GaAl2N2As (space group P3m1); PET-OMat-S (machine-learned potential); wavenumber of the lowest-lying optical phonon at the Brillouin zone centre (negative if imaginary) 111.0 1/cm
Fe13Sn3 (space group Pm-3m, #221); SevenNet-0 (machine-learned potential); wavenumber of the lowest-lying optical phonon at the Brillouin zone centre (negative if imaginary) -46.07 1/cm
YScAl2N4 (space group Pmm2, #25); PET-OMAD-S (machine-learned potential); wavenumber of the lowest-lying optical phonon at the Brillouin zone centre (negative if imaginary) -167.9 1/cm
delta-TiN, +3.6% biaxial strain parallel to (001), zero out-of-plane strain; DFT-PBE; wavenumber of the lowest-lying optical phonon at the Brillouin zone centre (negative if imaginary) 397.9 1/cm
zinc-blende InP, uniaxial strain ∥ [111]: -2%; PBE+D3(BJ); wavenumber of the lowest-lying optical phonon at the Brillouin zone centre (negative if imaginary) 302.0 1/cm
CsPbBr2I (space group P4/mmm, #123), uniaxial strain ∥ [110]: -1.6%; DFT-PBEsol; wavenumber of the lowest-lying optical phonon at the Brillouin zone centre (negative if imaginary) -30.94 1/cm
Al3NPAs (space group P3m1, #156); DFT-PBEsol; wavenumber of the lowest-lying optical phonon at the Brillouin zone centre (negative if imaginary) 69.07 1/cm
MoSTe, nanosheet, biaxially strained in plane by -1.5%; DFT-PBEsol; wavenumber of the lowest-lying optical phonon at the Brillouin zone centre (negative if imaginary) 161.9 1/cm
TaTi4N5 (space group P-6m2, #187); PET-OMat-S (machine-learned potential); wavenumber of the lowest-lying optical phonon at the Brillouin zone centre (negative if imaginary) 89.79 1/cm
TaSi2C3 (space group P3m1, #156); PET-MAD-S 1.6 (machine-learned potential); wavenumber of the lowest-lying optical phonon at the Brillouin zone centre (negative if imaginary) 132.1 1/cm
Mg2ZrTiO6 (space group P4/mmm, #123); r²SCAN+rVV10; wavenumber of the lowest-lying optical phonon at the Brillouin zone centre (negative if imaginary) -314.5 1/cm
Sr2ZrTiO6 (space group P4/mmm, #123), at p = 5 GPa; DFT-PBE; wavenumber of the lowest-lying optical phonon at the Brillouin zone centre (negative if imaginary) -244.3 1/cm